DFT results

compound	space group	case	method	remark	result
Ca2PtAuN	P4/mmm	P substituting for N, 1 in 8	HSE06	-	D(E) averaged from about 0.4 eV below to about 0.4 eV above EF 0.367 states/eV per atom
Pt5PdGe2Si	Cm	neutral Pt vacancy defect (Vac_Pt) (site 2 of 3), 27-atom cell	r2SCAN	-	D(E) averaged from about 0.4 eV below to about 0.4 eV above EF 0.231 states/eV per atom
V2NbTa2C5	R-3m	N substituting for C (next to 3 Nb and 3 V), 1 in 20	HSEsol	doubtful: the cells may differ in a second way, such as a distortion that only some of them made, so their differences needn't come from the stated change	D(E) averaged from about 0.4 eV below to about 0.4 eV above EF 0.256 states/eV per atom
PtPd3Te8	P-3m1	-	TM	-	D(E) averaged from about 0.4 eV below to about 0.4 eV above EF 0.471 states/eV per atom
Mg2Sc2Ag3	R-3m	Hf replacing Sc (Hf_Sc), 1 in 8	HSE06	-	D(E) averaged from about 0.4 eV below to about 0.4 eV above EF 0.469 states/eV per atom
TiAl3	Fmmm	-	LDA	-	D(E) averaged from about 0.4 eV below to about 0.4 eV above EF 0.454 states/eV per atom
HfMoAs	P31m	Ga replacing As (Ga_As) (9-fold site), 1 in 9	r2SCAN	-	D(E) averaged from about 0.4 eV below to about 0.4 eV above EF 0.558 states/eV per atom
La2Zn3Ga2	C2/m	-	LDA	-	D(E) averaged from about 0.4 eV below to about 0.4 eV above EF 0.573 states/eV per atom
YZr5N6	C2/m	-	r2SCAN+SOC	-	D(E) averaged from about 0.4 eV below to about 0.4 eV above EF 0.286 states/eV per atom
La2Ir4GeAs3	P-4m2	Sn replacing Ge (Sn_Ge), 1 in 4	HISS	-	D(E) averaged from about 0.4 eV below to about 0.4 eV above EF 0.326 states/eV per atom
Sc4SnN2S	P-6m2	neutral N vacancy defect (Vac_N), 32-atom cell	HSE06	-	D(E) averaged from about 0.4 eV below to about 0.4 eV above EF 0.341 states/eV per atom
Hf2Pt12AlGa	I4/mmm	-	TM	-	D(E) averaged from about 0.4 eV below to about 0.4 eV above EF 0.474 states/eV per atom; excess enthalpy over a mechanical mixture of P4/mmm HfPt6Ga and P4/mmm HfPt6Al 0.562 meV atom⁻¹
Sc3Ti3FeBiSb	P-6	-	LDA	-	D(E) averaged from about 0.4 eV below to about 0.4 eV above EF 1.167 states/eV per atom; maximum local spin moment 0.003 μB; electron spin polarization in an energy window around EF 2.80 %
GdNi4As2	P4_2/mnm	-	MS1	-	D(E) averaged from about 0.4 eV below to about 0.4 eV above EF 0.742 states/eV per atom; electron spin polarization in an energy window around EF -6.76 %; maximum local spin moment 6.882 μB
Zr2Cu2GeSiSb2	P-4m2	neutral Cu antisite on the Si site (Cu_Si), 32-atom cell	PBEsol	-	D(E) averaged from about 0.4 eV below to about 0.4 eV above EF 0.271 states/eV per atom
VPt2Pd	P4/mmm	neutral Pd vacancy, 32-atom cell	vdW-DF2	-	D(E) averaged from about 0.4 eV below to about 0.4 eV above EF 1.039 states/eV per atom; electron spin polarization in an energy window around EF 62.18 %; total magnetic moment per cell 9.496 μB; maximum local spin moment 1.447 μB
VPt12Pd3	P4/mmm	Au replacing Pt (Au_Pt) (site 3 of 5), 2.08% Au	PBEsol	-	D(E) averaged from about 0.4 eV below to about 0.4 eV above EF 1.332 states/eV per atom
Zr2TiCN2	P3m1	Sn replacing Zr (Sn_Zr) (next to 3 C and 3 N), 1 in 8	r2SCAN	-	D(E) averaged from about 0.4 eV below to about 0.4 eV above EF 0.323 states/eV per atom
Hf5NbN6	R32	Ti replacing Hf (Ti_Hf) (site 2 of 2), 1 in 20	mTASK	-	D(E) averaged from about 0.4 eV below to about 0.4 eV above EF 0.255 states/eV per atom
Hf8CN7	P2/m	neutral N vacancy defect (Vac_N) (site 3 of 5), 32-atom cell	PBEsol	-	D(E) averaged from about 0.4 eV below to about 0.4 eV above EF 0.259 states/eV per atom
NbMo5Ir2	P-4m2	neutral Mo vacancy defect (Vac_Mo) (site 2 of 2), 32-atom cell	HISS	-	D(E) averaged from about 0.4 eV below to about 0.4 eV above EF 0.744 states/eV per atom
Ti2Co2Cu	P4/mbm	-	SOGGA	-	D(E) averaged from about 0.4 eV below to about 0.4 eV above EF 0.779 states/eV per atom
Fe3Pt4PdNi4	Pm	neutral Ni vacancy (next to 4 Fe, 2 Ni, 2 Pd and 4 Pt), 24-atom cell	HSE06	-	D(E) averaged from about 0.4 eV below to about 0.4 eV above EF 0.293 states/eV per atom; electron spin polarization in an energy window around EF -28.72 %; total magnetic moment per cell 31.76 μB; maximum local spin moment 3.704 μB
TiNb2C2	C2/c	Zr replacing Ti (Zr_Ti), 1 in 6	vdW-DF	-	D(E) averaged from about 0.4 eV below to about 0.4 eV above EF 0.521 states/eV per atom